Computed values

At the PET-OMat-S (machine-learned potential) level, InAlPSb in P3m1 shows a frequency of the lowest Γ-point optical mode (negative values denote imaginary frequencies) of 46.62 cm⁻¹. According to r2SCAN, ReFeRhGe in F-43m (remark: doubtful) has a frequency of the lowest Γ-point optical mode (negative values denote imaginary frequencies) of 134.9 cm⁻¹. According to r2SCAN, a sheet of SnS2 has a frequency of the lowest Γ-point optical mode (negative values denote imaginary frequencies) of 198.6 cm⁻¹. According to PET-OMat-S (machine-learned potential), Co3In2 in P-3m1 has a frequency of the lowest Γ-point optical mode (negative values denote imaginary frequencies) of 105.3 cm⁻¹. According to PET-MAD-S 1.6 (machine-learned potential), TiV2C2 in Immm has a frequency of the lowest Γ-point optical mode (negative values denote imaginary frequencies) of 196.3 cm⁻¹. According to rVV10, C10H10Cl4N2Pt in C2/m (pressure: 1 GPa) has a frequency of the lowest Γ-point optical mode (negative values denote imaginary frequencies) of 49.56 cm⁻¹. At the PET-OMAD-S+D3(BJ) (machine-learned potential) level, AsSeBr in P6_3mc shows a frequency of the lowest Γ-point optical mode (negative values denote imaginary frequencies) of 30.73 cm⁻¹. According to PET-OMat-S (machine-learned potential), CoPtZrSi2 in F222 has a frequency of the lowest Γ-point optical mode (negative values denote imaginary frequencies) of 71.90 cm⁻¹. At the PBEsol level, MgHg2ZnTe4 in Pmm2 shows a frequency of the lowest Γ-point optical mode (negative values denote imaginary frequencies) of 23.67 cm⁻¹. At the PET-OMAD-S (machine-learned potential) level, Mg2Ti4CN in P-3m1 shows a frequency of the lowest Γ-point optical mode (negative values denote imaginary frequencies) of 53.37 cm⁻¹. At the SevenNet-l3i5 (machine-learned potential) level, Pb3NiN2O in P4/mmm (remark: doubtful: it relaxed to a cell whose proportions differ from the given one's by over 8%) shows a frequency of the lowest Γ-point optical mode (negative values denote imaginary frequencies) of -219.1 cm⁻¹. At the SevenNet-0 (machine-learned potential) level, Hf3Rh2AuAl3 in P-62m (remark: doubtful: it relaxed to a cell whose proportions differ from the given one's by over 8%) shows a frequency of the lowest Γ-point optical mode (negative values denote imaginary frequencies) of 60.12 cm⁻¹. At the SevenNet-0 (machine-learned potential) level, Ba2LiO2F in R-3m shows a frequency of the lowest Γ-point optical mode (negative values denote imaginary frequencies) of 34.39 cm⁻¹. At the r2SCAN+D3(BJ)-ATM level, Ca6SO2Br6 in P-31m shows a frequency of the lowest Γ-point optical mode (negative values denote imaginary frequencies) of 55.82 cm⁻¹, a direction-averaged optical dielectric constant of 3.452, a long-wavelength index of refraction (isotropic average) of 1.858 and a signed birefringence (nε − nω) of -0.067. According to MACE-MPA-0 (machine-learned potential), Ti8MoWCo6 in I4/mmm has a frequency of the lowest Γ-point optical mode (negative values denote imaginary frequencies) of 62.31 cm⁻¹. According to MACE-MPA-0 (machine-learned potential), Mo2RhCo in P4/mmm has a frequency of the lowest Γ-point optical mode (negative values denote imaginary frequencies) of 116.3 cm⁻¹. At the HSE06+D3 level, CO2-III in Cmce shows a frequency of the lowest Γ-point optical mode (negative values denote imaginary frequencies) of 58.83 cm⁻¹. At the rVV10 level, CH3N3O2Se in P-1 shows a frequency of the lowest Γ-point optical mode (negative values denote imaginary frequencies) of 51.36 cm⁻¹. At the PET-OMat-S (machine-learned potential) level, Mn8Sn in I4/mmm shows a frequency of the lowest Γ-point optical mode (negative values denote imaginary frequencies) of 122.8 cm⁻¹. At the MACE-MPA-0 (machine-learned potential) level, RbNaZnO2 in C2/c shows a frequency of the lowest Γ-point optical mode (negative values denote imaginary frequencies) of 53.49 cm⁻¹. According to LDA, Fe2Mn in P-3m1 has a frequency of the lowest Γ-point optical mode (negative values denote imaginary frequencies) of 161.0 cm⁻¹. According to MACE-MPA-0 (machine-learned potential), Ti5WCu4 in P4/mmm has a frequency of the lowest Γ-point optical mode (negative values denote imaginary frequencies) of 60.97 cm⁻¹. According to MACE-MPA-0 (machine-learned potential), Mg5Pd4Co in P4/mmm has a frequency of the lowest Γ-point optical mode (negative values denote imaginary frequencies) of 59.25 cm⁻¹. At the r2SCAN+D3(BJ) level, C28H22O2S4 in P2_1/c (pressure: 1 GPa) shows a frequency of the lowest Γ-point optical mode (negative values denote imaginary frequencies) of 18.72 cm⁻¹.